Calculations on tetragonal (P42/nmc) HfO2 with Ce on 12.5% of the cation sites, with the dopants filling adjacent cation planes in turn, normal to the polar phase's c axis (stress-free, Hf28Ce4O64 cell) with DFT (LDA) (remark: the same calculation in r2SCAN+rVV10 missed its lab check; the tetragonal cell is distorted, and is tetragonal only on average) yield an energy relative to the polar Pca21 phase of 23.3 meV per formula unit. Calculations on Al+Nb co-substituted HfO2 with the tetragonal P42/nmc structure (cation-site fractions: 6.25% Al, 6.25% Nb) (unstressed, disorder represented by a single Hf28Al2Nb2O64 quasirandom cell) with DFT (PBEsol) (remark: the same calculation in r2SCAN+rVV10 missed its lab check; the tetragonal cell is distorted, and is tetragonal only on average) yield an energy relative to the polar Pca21 phase of 24.3 meV per formula unit. Calculations on non-polar orthorhombic (Pbcn) HfO2 with Ti on 25% of the cation sites (stress-free, one quasi-random Hf24Ti8O64 cell) with HSE06 on r²SCAN+rVV10 geometries (remark: not checked against measurements) yield an energy relative to the polar Pca21 phase of -85.1 meV per formula unit. Calculations on non-polar orthorhombic (Pbcn) HfO2 with Zn on 9.38% of the cation sites and compensating vacancies on 4.69% of the O sites (stress-free, one quasi-random Hf29Zn3O61 cell) with r²SCAN+rVV10 (remark: not checked against measurements) yield an energy relative to the polar Pca21 phase of 125.0 meV per formula unit. Calculations on antipolar orthorhombic (Pbca) HfO2 with Al on 6.25% of cation sites, compensating vacancies on 1.56% and uncompensated vacancies on 1.56% of O sites (unstressed, disorder represented by a single Hf30Al2O62 quasirandom cell) with HSE06 on r²SCAN+rVV10 geometries (remark: not checked against measurements) yield an energy relative to the polar Pca21 phase of 20.6 meV per formula unit. Calculations on orthorhombic antipolar Hf0.5Zr0.5O2 (space group No. 61, Pbca) containing yttrium on 12.5% and niobium on 12.5% of its cation sites (unstressed, disorder represented by a single Hf12Zr12Y4Nb4O64 quasirandom cell) with DFT (LDA) (remark: not checked against measurements) yield an energy relative to the polar Pca21 phase of -13.2 meV per formula unit. Calculations on monoclinic (P21/c) ZrO2 with Gd on 12.5% of the cation sites, Ti on 6.25% of the cation sites and compensating vacancies on 3.12% of the O sites (stress-free, one quasi-random Zr26Gd4Ti2O62 cell) with HSE06 on r²SCAN+rVV10 geometries (remark: not checked against measurements; the polar phase is strongly distorted) yield an energy relative to the polar Pca21 phase of -30.4 meV per formula unit. With HSE06 on r²SCAN+rVV10 geometries, we obtain for lanthanum and germanium co-doped monoclinic ZrO2 (P21/c) on 12.5% and 6.25% of cation sites respectively, with 3.12% of O sites vacant for charge compensation (unstressed, disorder represented by a single Zr26La4Ge2O62 quasirandom cell) (remark: not checked against measurements; the polar phase is strongly distorted; a more distorted form of the stress-free polar phase is lower) an energy relative to the polar Pca21 phase of -8.3 meV per formula unit. Calculations on monoclinic P21/c ZrO2 doped with 6.25% Sn on the cation sites (unstressed, disorder represented by a single Zr30Sn2O64 quasirandom cell) with HSE06 on r²SCAN+rVV10 geometries (remark: not checked against measurements) yield an energy relative to the polar Pca21 phase of -57.7 meV per formula unit. Calculations on tetragonal (P42/nmc) ZrO2 with Sr on 6.25% of the cation sites and compensating vacancies on 3.12% of the O sites (stress-free, one quasi-random Zr30Sr2O62 cell) with r²SCAN+rVV10 (remark: this method missed its lab check) yield an energy relative to the polar Pca21 phase of -13.6 meV per formula unit. With HSE06 on r²SCAN+rVV10 geometries, we obtain for lanthanum and scandium co-doped monoclinic Hf0.5Zr0.5O2 (P21/c) on 3.12% and 3.12% of cation sites respectively, with 1.56% of O sites vacant for charge compensation (unstressed, disorder represented by a single Hf15Zr15LaScO63 quasirandom cell) (remark: not checked against measurements) an energy relative to the polar Pca21 phase of -51.9 meV per formula unit. With DFT (LDA), we obtain for the tetragonal P42/nmc phase of HfO2 with Al (3.12% of cation sites) and Sc (3.12% of cation sites), charge-balanced by vacancies on 1.56% of the O sublattice (unstressed, disorder represented by a single Hf30AlScO63 quasirandom cell) (remark: the same calculation in r2SCAN+rVV10 missed its lab check; the tetragonal cell is distorted, and is tetragonal only on average) an energy relative to the polar Pca21 phase of 22.6 meV per formula unit. With DFT (PBEsol), we obtain for tetragonal ZrO2 in P42/nmc with Ge at 3.12% of the cation sites and uncompensated O vacancies at 3.12% of the O sites (unstressed, disorder represented by a single Zr31GeO62 quasirandom cell) (remark: the same calculation in r2SCAN+rVV10 missed its lab check) an energy relative to the polar Pca21 phase of 4.7 meV per formula unit. With DFT (r2SCAN), we obtain for the P21/c monoclinic phase of ZrO2 with Lu dopants at 6.25% of cation sites and charge-neutralizing O vacancies at 1.56% of sites (unstressed, disorder represented by a single Zr30Lu2O63 quasirandom cell) (remark: not checked against measurements) an energy relative to the polar Pca21 phase of -45.3 meV per formula unit. With DFT (r2SCAN), we obtain for the antipolar Pbca phase of ZrO2 with Ba substituted on 9.38% of the cation sites and 4.69% of the O sites vacant for charge compensation (unstressed, disorder represented by a single Zr29Ba3O61 quasirandom cell) (remark: not checked against measurements; the polar phase is strongly distorted) an energy relative to the polar Pca21 phase of -1.6 meV per formula unit. Calculations on vacancy-compensated antipolar Pbca-Hf0.5Zr0.5O2 (6.25 cation% Gd, 3.12 cation% Ce, 1.56% of O sites vacant) (unstressed, disorder represented by a single Zr15Hf14Gd2CeO63 quasirandom cell) with DFT (r2SCAN) (remark: not checked against measurements) yield an energy relative to the polar Pca21 phase of -4.7 meV per formula unit.